Task: estimate the HSE06 result for BrCl4Fr2Na3 (#8) (remark: doubtful: it includes the strain energy of another functional's geometry).
Answer: mixing enthalpy with respect to C2/m Fr2Na3Br5 and C2/m Fr2Na3Cl5 3.292 meV/atom